Relaxed structures from a DFT study of N on O's site near the interface of amorphous HfO2 on amorphous SiO2

They can include metastable forms and reference structures, such as a clean host or a free molecule. Learned potentials proposed many of the starting structures, and made any amorphous part.

A periodic cell (Hf40NO149Si35, charge -1), relaxed in r2SCAN:
225
Lattice="11 0 0 0 11 0 0 0 24.3671" pbc="T T T"
O 7.024 3.698 0.037
Si 7.987 2.388 0.16
Hf 8.024 7.367 0.191
Hf 3.306 10.784 0.218
O 1.171 3.283 0.568
O 0.791 8.749 0.6
O 7.018 1.279 0.903
Hf 4.309 7.62 0.904
O 9.292 2.818 1.065
Hf 10.561 4.642 1.175
O 6.224 8.038 1.212
O 1.627 0.29 1.272
O 9.029 8.723 1.44
Hf 10.807 10.423 1.422
O 8.691 5.856 1.54
Hf 7.271 10.111 1.499
O 3.484 9.332 1.848
O 3.983 0.928 1.855
O 8.992 0.173 1.994
Hf 2.22 2.129 2.073
O 0.638 5.887 2.295
O 4.144 3.409 2.506
O 3.419 6.745 2.476
Hf 5.647 1.993 2.686
O 0.14 1.396 2.916
O 5.849 10.832 2.925
O 7.37 3.044 2.988
O 0.182 9.153 3.039
Hf 9.226 1.918 3.127
O 9.809 4.138 3.236
Hf 7.877 5.011 3.296
Hf 1.596 7.638 3.251
O 7.526 9.137 3.32
O 1.491 3.473 3.405
Hf 9.326 8.289 3.488
Hf 3.737 10.493 3.489
O 5.968 5.53 3.59
Hf 4.026 5.125 3.664
O 2.533 1.028 3.908
O 8.185 0.611 4.375
Hf 0.377 4.997 4.358
O 8.35 6.681 4.429
O 10.908 7.102 4.439
O 2.766 8.795 4.433
O 5.342 1.727 4.61
O 2.191 6.004 4.597
Hf 6.684 10.106 4.872
Hf 1.116 1.99 5.002
O 9.992 2.37 5.193
O 4.698 10.207 5.205
O 3.897 3.91 5.293
O 9.263 9.097 5.367
O 7.623 4.453 5.494
O 6.157 8.185 5.484
O 4.494 6.311 5.58
O 0.285 0.187 5.702
O 1.298 3.89 5.818
Hf 6.573 6.245 5.89
Hf 9.209 0.37 6.095
O 10.181 5.303 6.066
Hf 4.122 8.404 6.106
Hf 4.471 2.244 6.339
Hf 9.823 7.291 6.345
O 2.448 1.676 6.599
Hf 9.074 3.655 6.649
Hf 2.799 5.182 6.565
O 7.297 10.691 6.708
O 0.556 8.068 7.045
O 8.401 1.858 7.191
O 8.052 6.837 7.193
O 2.785 9.778 7.304
Hf 0.83 10.097 7.262
O 4.891 0.612 7.524
O 3.221 7.044 7.478
O 5.955 2.928 7.58
O 9.796 10.343 7.77
O 3.47 3.708 7.915
O 5.07 8.833 7.851
O 0.011 3.092 8.005
O 1.322 5.499 7.977
O 5.855 5.792 8.072
Hf 6.765 1.021 8.24
Hf 1.858 2.294 8.483
O 8.819 4.33 8.557
O 0.893 0.535 8.686
Hf 1.666 7.425 8.743
O 10.004 6.641 8.925
Hf 4.017 10.37 8.928
Hf 5.153 4.064 9.227
Hf 10.876 4.682 9.215
Hf 4.881 7.399 9.241
Hf 7.943 6.155 9.261
O 3.337 1.307 9.497
O 0.458 9.016 9.485
O 6.868 7.773 9.614
O 3.163 8.524 9.62
O 6.08 10.519 9.589
O 8.454 1.171 9.663
Hf 10.109 10.879 9.73
O 3.83 5.802 9.923
O 5.993 2.243 10.041
O 6.871 4.662 10.238
O 1.438 3.562 10.261
O 1.094 6.243 10.413
Hf 8.012 2.963 10.583
O 9.092 9.344 10.615
Hf 10.408 7.699 10.769
O 9.897 3.696 10.882
Hf 7.068 9.37 10.933
O 4.023 3.665 11.015
O 10.874 0.906 11.19
O 5.105 8.344 11.229
N 8.787 6.566 11.315
O 3.908 10.61 11.268
Hf 4.243 1.688 11.367
Hf 2.631 5.099 11.426
Hf 0.331 2.642 11.878
Si 4.185 9.303 12.177
O 7.337 10.872 12.165
O 2.416 1.909 12.333
O 7.885 2.432 12.435
O 0.433 7.694 12.428
O 7.23 8.13 12.814
O 5.458 1.568 12.909
Si 8.333 6.868 12.897
Si 7.024 1.185 13.037
O 1.057 4.379 12.991
O 3.513 5.935 13.006
O 2.893 8.716 12.956
O 5.217 9.67 13.414
Si 1.886 1.456 13.828
O 0.369 1.972 13.786
O 7.685 5.686 13.82
O 9.409 7.564 13.934
Si 0.027 7.516 13.964
O 1.985 10.885 13.998
Si 6.243 8.604 14.062
Si 2.215 9.344 14.301
O 9.698 4.195 14.366
Si 4.363 6.031 14.366
O 5.456 7.252 14.424
Si 0.299 4.576 14.46
O 7.489 0.906 14.566
O 5.052 4.572 14.589
O 0.477 6.163 14.708
O 0.802 8.704 14.741
O 2.849 2.168 14.892
Si 8.365 4.847 15.039
O 7.175 9.325 15.178
O 3.242 9.21 15.541
O 7.248 3.845 15.694
Si 7.73 10.793 15.687
O 3.548 6.301 15.764
O 0.773 3.9 15.86
Si 5.635 3.877 15.937
O 5.026 2.399 16.243
O 9.274 10.848 16.216
O 8.867 5.779 16.285
Si 3.472 1.965 16.363
O 0.373 1.4 16.808
O 3.202 0.469 16.875
O 6.875 0.171 16.998
Si 3.364 9.884 16.995
Si 0.973 2.905 17.115
O 5.073 4.742 17.212
Si 4.301 6.18 17.201
Si 10.077 0.609 17.411
O 2.575 2.866 17.373
O 5.531 7.208 17.431
O 4.82 9.676 17.595
Si 8.96 5.76 17.896
O 2.372 9.117 18.016
Si 6.181 10.287 18.133
O 9.199 1.741 18.195
O 10.3 6.483 18.443
O 3.225 6.551 18.355
O 0.249 3.372 18.495
O 8.806 4.261 18.453
O 7.765 6.527 18.595
O 7.05 8.996 18.577
O 10.466 10.553 18.583
Si 6.511 7.473 18.686
Si 9.724 3.065 18.98
Si 2.632 7.902 19.066
O 5.953 0.22 19.418
Si 10.701 7.183 19.848
O 1.256 7.526 19.754
O 5.841 7.128 20.115
Si 9.915 10.179 20.069
O 3.627 8.437 20.244
O 9.906 8.567 20.162
O 8.425 10.747 20.322
Si 7.012 0.469 20.604
O 9.607 2.927 20.601
O 7.18 2.058 20.749
O 10.457 6.165 21.094
Si 4.676 7.577 21.139
O 10.86 10.876 21.194
Si 8.307 2.863 21.58
O 3.862 6.304 21.716
O 7.73 4.325 21.942
O 6.357 10.903 21.952
O 5.386 8.475 22.303
O 0.937 1.877 22.6
O 0.971 7.541 22.639
Si 0.381 0.333 22.654
O 5.157 4.255 22.662
Si 10.609 6.599 22.659
O 2.542 4.129 22.773
Si 3.825 5.158 22.882
O 8.532 2.079 23.003
Si 6.138 9.732 23.012
O 1.693 10.298 22.964
Si 6.656 4.647 23.128
O 9.359 7.466 23.131
Si 1.924 2.815 23.511
O 6.77 6.17 23.567
Si 1.556 8.698 23.572
O 10.718 5.361 23.712
O 3.158 8.627 23.846
O 7.5 9.362 23.807
O 10.412 0.036 23.882
O 3.07 1.817 24.078
O 5.251 10.326 24.241
O 3.89 5.93 24.291

A periodic cell (Hf40NO149Si35, net moment 1 μB), relaxed in r2SCAN:
225
Lattice="11 0 0 0 11 0 0 0 24.3671" pbc="T T T"
O 7.02 3.704 0.054
Si 7.981 2.391 0.172
Hf 8.033 7.371 0.167
Hf 3.302 10.784 0.22
O 1.178 3.28 0.567
O 0.784 8.741 0.573
O 7.014 1.281 0.926
Hf 4.322 7.627 0.899
O 9.294 2.823 1.068
Hf 10.585 4.641 1.164
O 6.237 8.035 1.222
O 1.622 0.284 1.275
O 9.037 8.73 1.424
Hf 10.804 10.403 1.381
O 8.707 5.856 1.517
Hf 7.266 10.108 1.492
O 3.979 0.923 1.862
O 3.448 9.314 1.868
O 9.006 0.171 1.987
Hf 2.217 2.124 2.069
O 0.649 5.896 2.294
O 4.17 3.413 2.508
O 3.443 6.74 2.477
Hf 5.654 1.986 2.683
O 0.162 1.437 2.926
O 5.839 10.822 2.925
O 7.375 3.046 2.981
O 0.199 9.155 3.018
Hf 9.237 1.915 3.109
O 9.821 4.146 3.235
Hf 7.897 5.003 3.247
Hf 1.625 7.653 3.234
O 7.541 9.153 3.317
O 1.523 3.493 3.405
Hf 9.339 8.3 3.453
Hf 3.731 10.488 3.494
O 5.988 5.54 3.627
Hf 4.032 5.119 3.66
O 2.544 1.034 3.92
Hf 0.392 5.012 4.344
O 8.186 0.619 4.369
O 8.357 6.686 4.389
O 10.925 7.12 4.433
O 2.766 8.788 4.461
O 5.363 1.718 4.619
O 2.207 6.008 4.596
Hf 6.682 10.128 4.857
Hf 1.12 2.005 4.991
O 9.996 2.363 5.188
O 4.694 10.208 5.215
O 3.898 3.908 5.3
O 9.279 9.106 5.347
O 7.64 4.447 5.465
O 6.167 8.2 5.468
O 4.508 6.31 5.587
O 0.287 0.192 5.683
O 1.296 3.897 5.819
Hf 6.58 6.253 5.778
Hf 9.208 0.374 6.086
O 10.191 5.314 6.054
Hf 4.141 8.401 6.116
Hf 4.467 2.233 6.328
Hf 9.834 7.312 6.286
O 2.441 1.666 6.611
Hf 9.081 3.654 6.605
Hf 2.796 5.182 6.562
O 7.305 10.688 6.704
O 8.063 6.813 7.141
O 0.515 8.085 7.102
O 8.398 1.862 7.18
Hf 0.842 10.124 7.234
O 2.787 9.744 7.329
O 4.892 0.601 7.523
O 3.236 7.036 7.481
O 5.94 2.924 7.58
O 9.818 10.349 7.773
O 3.455 3.72 7.926
O 5.094 8.814 7.876
O 0.028 3.076 8.01
O 1.304 5.531 7.974
O 5.888 5.8 8.112
Hf 6.769 1.024 8.226
Hf 1.863 2.285 8.492
O 8.826 4.295 8.527
O 0.912 0.506 8.702
Hf 1.7 7.438 8.742
Hf 4.023 10.376 8.933
Hf 7.871 6.098 9.119
O 9.928 6.598 9.059
Hf 5.143 4.049 9.234
Hf 10.879 4.674 9.2
Hf 4.909 7.406 9.285
O 3.353 1.319 9.5
O 3.186 8.524 9.644
O 0.46 9.004 9.567
O 6.085 10.517 9.588
O 8.443 1.145 9.656
O 6.926 7.728 9.725
Hf 10.11 10.86 9.735
O 3.832 5.818 9.937
O 5.993 2.241 10.046
O 6.881 4.642 10.22
O 1.42 3.585 10.274
O 1.105 6.277 10.418
Hf 8.014 2.948 10.573
O 9.085 9.311 10.66
Hf 10.444 7.711 10.776
O 9.867 3.802 10.909
O 4.015 3.675 11.018
Hf 7.051 9.417 10.958
O 10.822 0.985 11.148
O 5.121 8.368 11.253
O 3.898 10.621 11.259
Hf 4.223 1.701 11.384
Hf 2.632 5.114 11.441
N 8.69 6.603 11.47
Hf 0.3 2.693 11.896
Si 4.161 9.318 12.175
O 7.336 10.895 12.197
O 2.388 1.93 12.327
O 7.889 2.449 12.434
O 0.347 7.592 12.492
O 5.454 1.596 12.911
O 7.219 8.182 12.889
O 2.862 8.717 12.931
O 1.041 4.403 13.021
O 3.508 5.934 13.027
Si 7.018 1.218 13.058
Si 8.284 6.939 13.111
O 5.172 9.713 13.42
Si 1.865 1.465 13.824
O 0.344 1.969 13.778
O 7.657 5.715 13.952
O 1.981 10.891 13.973
Si 0.011 7.508 14.055
O 9.391 7.613 14.095
Si 6.179 8.662 14.111
Si 2.217 9.355 14.294
O 9.68 4.197 14.357
Si 4.351 6.039 14.395
O 5.413 7.291 14.437
Si 0.284 4.574 14.497
O 7.465 0.949 14.59
O 5.07 4.595 14.615
O 0.457 6.156 14.789
O 0.811 8.717 14.752
O 2.824 2.18 14.888
Si 8.368 4.806 15.111
O 7.108 9.382 15.221
O 3.256 9.213 15.519
O 7.24 3.81 15.741
Si 7.705 10.842 15.72
O 3.532 6.294 15.791
O 0.739 3.873 15.881
Si 5.622 3.873 15.965
O 5.001 2.398 16.241
O 9.258 10.87 16.216
O 8.917 5.706 16.343
Si 3.447 1.964 16.36
O 0.364 1.386 16.837
O 3.165 0.465 16.851
O 6.883 0.227 17.048
Si 3.367 9.885 16.98
Si 0.958 2.891 17.145
O 5.065 4.739 17.239
Si 4.282 6.172 17.233
Si 10.058 0.608 17.43
O 2.562 2.863 17.381
O 5.497 7.218 17.457
O 4.832 9.71 17.561
Si 8.969 5.744 17.954
O 2.39 9.101 17.998
O 9.192 1.747 18.217
Si 6.175 10.31 18.151
O 3.2 6.531 18.383
O 0.242 3.369 18.523
O 10.305 6.487 18.469
O 8.797 4.268 18.56
O 7.756 6.543 18.573
O 7.041 9.011 18.574
O 10.42 10.531 18.589
Si 6.505 7.488 18.692
Si 9.724 3.054 19.025
Si 2.631 7.904 19.072
O 5.925 0.21 19.454
O 1.248 7.576 19.768
Si 10.703 7.195 19.868
O 5.859 7.139 20.132
Si 9.888 10.171 20.085
O 3.638 8.441 20.24
O 9.881 8.56 20.194
O 8.4 10.739 20.361
Si 6.99 0.473 20.632
O 9.622 2.885 20.644
O 7.173 2.061 20.761
O 10.475 6.156 21.099
Si 4.682 7.583 21.142
O 10.859 10.878 21.182
Si 8.307 2.848 21.599
O 3.868 6.309 21.718
O 7.747 4.317 21.961
O 6.327 10.93 21.99
O 5.381 8.482 22.316
Si 0.389 0.338 22.634
O 0.95 1.88 22.591
O 1 7.53 22.627
O 5.164 4.257 22.666
Si 10.636 6.593 22.658
O 2.553 4.132 22.78
Si 3.833 5.163 22.882
O 8.514 2.061 23.022
Si 6.13 9.736 23.026
O 1.7 10.301 22.954
Si 6.661 4.646 23.133
O 9.389 7.463 23.136
Si 1.933 2.815 23.506
O 6.777 6.172 23.564
Si 1.567 8.699 23.553
O 10.747 5.357 23.711
O 7.504 9.363 23.803
O 10.416 0.043 23.862
O 3.164 8.64 23.85
O 3.072 1.813 24.086
O 3.901 5.939 24.291
O 5.258 10.302 24.287

A periodic cell (Hf40NO149Si35, net moment 1 μB), relaxed in r2SCAN:
225
Lattice="11 0 0 0 11 0 0 0 24.3671" pbc="T T T"
O 7.033 3.636 0.067
Hf 8.016 7.346 0.143
Si 8.034 2.343 0.155
Hf 3.247 10.72 0.261
O 0.788 8.597 0.487
O 1.154 3.273 0.567
O 7.088 1.196 0.888
Hf 4.322 7.575 0.925
O 9.341 2.795 1.047
Hf 10.587 4.666 1.132
Hf 10.786 10.2 1.244
O 1.517 0.239 1.324
O 6.238 8.032 1.256
O 8.701 5.745 1.35
O 9.047 8.663 1.446
Hf 7.346 10.084 1.522
O 3.949 0.842 1.868
O 3.411 9.259 1.879
O 9.147 0.163 1.995
Hf 2.237 2.138 2.07
O 0.579 5.956 2.319
O 4.22 3.298 2.376
O 3.405 6.698 2.484
Hf 5.691 1.907 2.615
O 7.423 2.933 2.913
O 5.859 10.787 2.882
O 0.226 9.1 2.997
O 0.305 1.748 3.052
Hf 9.321 1.925 3.11
Hf 7.821 4.92 3.052
O 9.82 4.164 3.209
O 1.858 3.745 3.328
Hf 1.658 7.634 3.284
O 7.658 9.249 3.377
Hf 3.852 4.937 3.544
O 5.89 5.42 3.456
Hf 3.703 10.472 3.511
Hf 9.394 8.281 3.558
O 2.597 1.079 3.951
O 8.247 6.647 4.093
Hf 0.369 5.047 4.343
O 8.281 0.625 4.387
O 2.772 8.81 4.49
O 5.45 1.704 4.581
O 2.208 6.04 4.634
O 10.927 7.106 4.557
Hf 6.693 10.224 4.851
Hf 1.15 2.033 5.03
O 10.006 2.401 5.221
O 4.701 10.259 5.203
O 3.951 3.938 5.297
O 7.58 4.426 5.288
Hf 6.593 6.324 5.441
O 6.185 8.286 5.37
O 9.331 8.978 5.484
O 4.571 6.353 5.626
O 0.341 0.223 5.7
O 1.311 3.924 5.779
Hf 9.268 0.404 6.13
O 10.149 5.295 6.071
Hf 4.188 8.434 6.14
Hf 4.523 2.239 6.276
Hf 8.946 3.694 6.51
Hf 9.888 7.272 6.534
O 2.515 1.713 6.618
Hf 2.837 5.238 6.564
O 7.367 10.687 6.708
O 7.916 6.668 7.025
O 8.436 1.871 7.201
O 0.628 8.09 7.188
O 2.898 9.852 7.228
Hf 0.945 10.106 7.225
O 4.962 0.637 7.486
O 6.012 2.928 7.547
O 3.244 7.08 7.502
O 9.911 10.376 7.793
O 3.493 3.771 7.93
O 5.139 8.819 7.891
O 0.085 3.017 8.025
O 1.308 5.536 7.956
Hf 6.828 1.007 8.23
O 5.721 5.781 8.42
Hf 1.91 2.306 8.504
O 8.83 4.307 8.455
O 1.073 0.447 8.733
O 9.826 6.689 8.838
Hf 1.775 7.378 8.896
Hf 4.045 10.463 8.906
Hf 10.842 4.662 9.118
Hf 7.771 6.06 9.073
Hf 5.202 3.935 9.197
Hf 4.864 7.473 9.334
O 3.465 1.421 9.509
O 3.166 8.726 9.591
O 0.466 8.956 9.637
O 6.097 10.521 9.566
O 8.489 1.082 9.663
O 6.922 7.73 9.749
Hf 10.201 10.817 9.754
O 3.381 6.203 10.026
O 6.044 2.192 10.056
O 6.95 4.544 10.214
O 1.429 3.588 10.271
O 0.843 6.171 10.414
Hf 8.062 2.878 10.595
Hf 10.362 7.665 10.733
O 9.077 9.331 10.66
O 9.87 3.797 10.86
Hf 7.056 9.444 10.946
O 4.045 3.813 10.953
O 10.87 1.002 11.139
O 5.091 8.441 11.26
O 3.938 10.732 11.317
Hf 4.233 1.793 11.423
N 8.623 6.557 11.409
Hf 2.546 5.14 11.472
Hf 0.299 2.726 11.876
Si 4.156 9.397 12.198
O 7.281 10.9 12.221
O 2.408 2.03 12.351
O 0.315 7.603 12.435
O 7.956 2.418 12.466
O 5.48 1.694 12.933
O 7.171 8.167 12.859
O 2.834 8.775 12.901
O 0.994 4.447 13.014
Si 7.022 1.232 13.086
O 3.465 5.936 13.062
Si 8.229 6.914 13.051
O 5.149 9.726 13.475
Si 1.859 1.517 13.83
O 0.34 2.017 13.769
O 7.617 5.691 13.904
O 1.97 10.941 13.943
Si 10.97 7.531 13.995
O 9.349 7.592 14.018
Si 6.17 8.655 14.114
Si 2.165 9.397 14.26
O 9.663 4.221 14.376
Si 4.326 6.041 14.416
Si 0.259 4.616 14.5
O 5.399 7.288 14.457
O 7.445 0.943 14.617
O 5.041 4.591 14.629
O 0.74 8.771 14.676
O 0.429 6.203 14.772
O 2.821 2.196 14.911
Si 8.33 4.822 15.091
O 7.139 9.361 15.204
O 3.171 9.224 15.507
O 7.224 3.807 15.726
Si 7.741 10.816 15.713
O 3.521 6.293 15.82
O 0.748 3.921 15.877
Si 5.61 3.862 15.968
O 9.31 10.872 16.152
O 5.002 2.381 16.255
O 8.837 5.762 16.313
Si 3.444 1.962 16.381
O 0.381 1.418 16.8
O 3.147 0.467 16.876
Si 3.372 9.884 16.961
O 6.983 0.176 17.083
Si 0.965 2.923 17.13
O 5.063 4.722 17.25
Si 4.27 6.148 17.257
Si 10.084 0.615 17.381
O 2.566 2.884 17.387
O 4.88 9.726 17.432
O 5.475 7.202 17.5
Si 8.943 5.75 17.923
O 2.457 9.089 18.023
Si 6.184 10.285 18.14
O 9.21 1.741 18.179
O 3.188 6.489 18.413
O 10.293 6.485 18.416
O 0.241 3.383 18.509
O 8.79 4.256 18.487
O 10.445 10.525 18.529
O 7.751 6.527 18.609
O 6.993 8.978 18.642
Si 6.484 7.448 18.736
Si 9.719 3.056 18.986
Si 2.638 7.876 19.087
O 5.914 0.203 19.43
O 1.225 7.577 19.732
Si 10.68 7.191 19.819
Si 9.902 10.169 20.022
O 9.86 8.559 20.136
O 5.841 7.059 20.166
O 3.632 8.387 20.279
O 8.427 10.768 20.299
Si 6.997 0.456 20.599
O 9.602 2.897 20.605
O 7.16 2.045 20.761
O 10.429 6.149 21.045
O 10.906 10.85 21.11
Si 4.679 7.529 21.18
Si 8.304 2.835 21.581
O 3.864 6.263 21.77
O 7.737 4.294 21.977
O 6.369 10.873 21.954
O 5.402 8.437 22.329
O 0.999 7.502 22.518
Si 0.399 0.276 22.584
O 0.942 1.823 22.598
Si 10.627 6.572 22.605
O 5.159 4.195 22.7
O 2.554 4.071 22.791
Si 3.83 5.104 22.92
O 1.713 10.244 22.938
O 8.553 2.042 22.996
Si 6.113 9.724 23.024
O 9.381 7.434 23.117
Si 6.655 4.596 23.158
Si 1.904 2.773 23.524
Si 1.599 8.618 23.48
O 6.742 6.126 23.592
O 10.791 5.348 23.662
O 3.176 8.559 23.844
O 7.478 9.356 23.834
O 10.386 10.92 23.763
O 3.016 1.77 24.155
O 5.18 10.317 24.214
O 3.898 5.869 24.337

A periodic cell (Hf40NO149Si35, charge +1), relaxed in r2SCAN:
225
Lattice="11 0 0 0 11 0 0 0 24.3671" pbc="T T T"
O 7.007 3.681 0.056
Hf 8.014 7.366 0.135
Si 7.982 2.377 0.154
Hf 3.265 10.753 0.226
O 0.756 8.669 0.504
O 1.15 3.278 0.588
O 7.031 1.257 0.923
Hf 4.317 7.611 0.886
O 9.292 2.818 1.057
Hf 10.562 4.656 1.133
O 6.228 8.04 1.228
O 1.56 0.246 1.288
Hf 10.767 10.293 1.284
O 9.032 8.713 1.415
O 8.698 5.836 1.476
Hf 7.268 10.1 1.49
O 3.948 0.894 1.87
O 3.406 9.287 1.87
O 9.046 0.158 1.984
Hf 2.189 2.09 2.065
O 0.633 5.888 2.304
O 4.162 3.393 2.504
O 3.441 6.726 2.475
Hf 5.646 1.972 2.668
O 5.829 10.813 2.914
O 0.2 1.546 2.961
O 7.374 3.026 2.97
O 0.208 9.122 2.983
Hf 9.243 1.915 3.092
O 9.815 4.147 3.227
Hf 7.887 4.988 3.199
Hf 1.644 7.644 3.238
O 7.56 9.174 3.325
O 1.56 3.498 3.469
Hf 9.347 8.297 3.465
Hf 3.72 10.471 3.494
Hf 4.026 5.101 3.642
O 5.98 5.53 3.601
O 2.536 1.012 3.929
Hf 0.371 5.029 4.332
O 8.342 6.674 4.34
O 8.201 0.622 4.365
O 10.931 7.123 4.457
O 2.775 8.775 4.479
O 5.376 1.717 4.612
O 2.211 6 4.597
Hf 6.68 10.158 4.85
Hf 1.118 1.987 5.001
O 10.002 2.366 5.194
O 4.69 10.222 5.218
O 3.901 3.91 5.304
O 7.63 4.443 5.44
O 9.295 9.086 5.363
O 6.175 8.225 5.462
O 4.526 6.32 5.581
O 0.295 0.179 5.674
Hf 6.604 6.269 5.721
O 1.313 3.908 5.819
O 10.195 5.306 6.048
Hf 9.218 0.37 6.089
Hf 4.162 8.413 6.119
Hf 4.482 2.233 6.326
Hf 9.867 7.318 6.319
O 2.456 1.668 6.616
Hf 9.06 3.656 6.581
Hf 2.842 5.214 6.566
O 7.313 10.697 6.701
O 8.062 6.801 7.113
O 0.553 8.107 7.102
O 8.418 1.86 7.187
Hf 0.872 10.143 7.243
O 2.817 9.747 7.348
O 4.909 0.606 7.53
O 3.282 7.046 7.503
O 5.954 2.928 7.583
O 9.842 10.354 7.774
O 0.074 3.107 7.943
O 3.471 3.734 7.926
O 1.32 5.558 7.933
O 5.126 8.814 7.896
Hf 6.786 1.036 8.235
O 5.898 5.806 8.151
Hf 1.896 2.298 8.505
O 8.854 4.303 8.508
O 0.921 0.532 8.708
Hf 1.722 7.454 8.744
O 9.944 6.624 8.992
Hf 4.057 10.392 8.957
Hf 7.88 6.081 9.1
Hf 5.153 4.052 9.247
Hf 10.898 4.694 9.171
Hf 4.923 7.402 9.307
O 3.377 1.33 9.506
O 3.21 8.537 9.649
O 0.478 9.014 9.567
O 6.114 10.524 9.592
O 8.457 1.158 9.659
O 6.969 7.742 9.726
Hf 10.126 10.884 9.737
O 3.832 5.83 9.949
O 6.004 2.246 10.055
O 6.901 4.637 10.221
O 1.421 3.591 10.253
O 1.102 6.269 10.377
Hf 8.022 2.948 10.595
Hf 10.424 7.714 10.739
O 9.105 9.346 10.665
O 9.876 3.828 10.888
O 4.018 3.688 11.025
Hf 7.077 9.439 10.982
O 10.819 1.015 11.149
O 5.142 8.378 11.246
O 3.929 10.633 11.258
Hf 4.228 1.716 11.408
N 8.648 6.636 11.378
Hf 2.633 5.126 11.457
Hf 0.305 2.72 11.901
Si 4.174 9.32 12.173
O 7.341 10.917 12.21
O 2.385 1.947 12.32
O 0.34 7.513 12.445
O 7.902 2.462 12.455
O 5.463 1.614 12.925
O 7.207 8.186 12.877
O 2.855 8.724 12.895
O 1.059 4.422 13.019
O 3.519 5.955 13.024
Si 8.265 6.929 13.04
Si 7.026 1.235 13.084
O 5.174 9.705 13.427
Si 1.864 1.473 13.821
O 0.347 1.992 13.775
O 7.664 5.682 13.864
O 1.97 10.896 13.93
Si 10.999 7.488 14.014
O 9.381 7.593 14.019
Si 6.186 8.658 14.124
O 9.694 4.2 14.345
Si 2.198 9.36 14.256
Si 4.357 6.038 14.402
Si 0.294 4.579 14.502
O 5.433 7.282 14.454
O 7.465 0.954 14.609
O 5.062 4.586 14.599
O 0.778 8.728 14.673
O 0.453 6.164 14.79
O 2.835 2.171 14.88
Si 8.363 4.809 15.067
O 7.133 9.381 15.212
O 3.223 9.206 15.486
O 7.242 3.807 15.696
Si 7.743 10.835 15.723
O 3.531 6.286 15.791
O 0.755 3.88 15.882
Si 5.627 3.86 15.945
O 5.016 2.379 16.222
O 9.307 10.873 16.17
O 8.874 5.742 16.292
Si 3.461 1.951 16.354
O 3.164 0.453 16.841
O 0.395 1.388 16.824
Si 3.386 9.872 16.947
O 6.966 0.201 17.08
Si 0.982 2.893 17.145
O 5.074 4.723 17.221
Si 4.269 6.144 17.239
Si 10.086 0.604 17.403
O 2.587 2.863 17.371
O 4.882 9.719 17.448
O 5.46 7.207 17.494
Si 8.954 5.747 17.907
O 2.443 9.075 17.982
Si 6.191 10.286 18.138
O 9.219 1.737 18.196
O 3.174 6.479 18.385
O 10.283 6.505 18.42
O 0.265 3.361 18.525
O 8.821 4.255 18.482
O 7.732 6.502 18.565
O 7.021 8.977 18.603
O 10.426 10.511 18.554
Si 6.49 7.454 18.714
Si 9.736 3.053 18.997
Si 2.632 7.873 19.058
O 5.908 0.185 19.438
O 1.229 7.583 19.731
Si 10.684 7.197 19.826
Si 9.883 10.168 20.049
O 5.864 7.094 20.162
O 3.639 8.4 20.232
O 9.864 8.558 20.174
O 8.401 10.747 20.334
Si 6.979 0.46 20.609
O 9.6 2.9 20.616
O 7.154 2.05 20.75
O 10.448 6.149 21.054
Si 4.676 7.552 21.149
O 10.872 10.877 21.136
Si 8.29 2.843 21.576
O 3.852 6.289 21.737
O 7.724 4.306 21.959
O 6.327 10.911 21.973
O 5.366 8.462 22.325
Si 0.38 0.322 22.595
O 0.932 1.867 22.602
Si 10.624 6.582 22.611
O 0.996 7.512 22.557
O 5.144 4.23 22.679
O 2.534 4.113 22.799
Si 3.817 5.141 22.894
O 1.693 10.285 22.939
O 8.512 2.057 23.004
Si 6.107 9.732 23.015
Si 6.643 4.624 23.133
O 9.381 7.448 23.117
Si 1.902 2.805 23.524
Si 1.565 8.666 23.496
O 6.753 6.151 23.573
O 10.751 5.354 23.679
O 3.151 8.618 23.841
O 7.48 9.361 23.806
O 10.386 10.996 23.8
O 3.022 1.799 24.14
O 3.891 5.916 24.306
O 5.221 10.303 24.267
